{"compound": "ZrAlAgTe4", "space_group": "I-4, tetragonal", "method": "MACE-MPA-0 (machine-learned potential)", "min. optical phonon freq. at Γ (imag. as negative) [cm-1]": 25.39}
{"compound": "ZrPt3O", "space_group": "Pm-3m, cubic", "method": "DFT (PBEsol)", "min. optical phonon freq. at Γ (imag. as negative) [cm-1]": -84.22}